Formula & Symmetry & System & Theory & Calculated E$_{g}$ [eV] & experiment \\
\hline
IrAg2CuAl4 & P3m1 & - & HSE06 hybrid DFT & 0.0 & - \\
KAlO$_{2}$ & P6$_{3}$/mmc & - & GW (G0W0 from PBE) & 7.1 & - \\
ordered K$_{0.4}$Na$_{0.6}$Br & C2/m & - & HSE06 hybrid DFT & 5.2 & - \\
C$_{2}$H$_{6}$Hg$_{2}$O$_{6}$S$_{2}$ & C2/c & at 6 GPa & HSE06+D3 & 4.2 & - \\
C$_{16}$H$_{11}$ClO & P1 & -0.5% biaxial strain in the (001) plane & HSE06+D3(BJ) & 3.0 & - \\
CdTa$_{2}$Mo & P4/mmm & - & HSE06 hybrid DFT & 0.0 & - \\
ordered PbS$_{0.75}$Te$_{0.25}$ & Amm2 & - & M06-HF & 5.5 & - \\
W$_{3}$ZrS$_{7}$Te & P3m1 & +1.6% biaxial strain in the (0001) plane & HSE06+D3(BJ) & 0.0 & - \\
Ag$_{2}$InF$_{5}$ & Cmcm & - & evGW0@r2SCAN & 4.2 & - \\
ordered Si$_{0.5}$Ge$_{0.5}$ & P-6m2 & +1.5% biaxial strain in the (10-10) plane, other dimensions held & HSE06 hybrid DFT & 1.0 & Si0.5Ge0.5 (alloy, amorphous): optical gap = 1.43 eV (film, hydrogenated a-Si,Ge:H, about 50 at.% Ge, magnetron sputtered, Tauc plot) \\
K$_{2}$MgCoH$_{6}$ & P-3m1 & at 5 GPa & HSE06 hybrid DFT & 0.0 & - \\
SrCu$_{2}$S$_{2}$ & I4/mmm & - & HSE06 hybrid DFT & 2.0 & - \\
LaAsO4 & I41/amd & - & HSE06 hybrid DFT & 6.1 & - \\
TiSnS$_{2}$Te$_{2}$ & P-3m1 & - & HSE06 hybrid DFT & 0.0 & - \\
Na$_{3}$InCl$_{6}$ & R3 & - & r2SCAN0 & 6.2 & - \\
ordered Hf$_{0.5}$Zr$_{0.5}$Nb$_{2}$MoC$_{3}$ & Pm & - & HSE06 hybrid DFT & 0.0 & - \\